DFT results

trigonal IrLiSe2 (space group P-3m1), using the LiIrS2 cell parameters by hybrid DFT (HSE06) -> calculated smallest direct gap 1.852 eV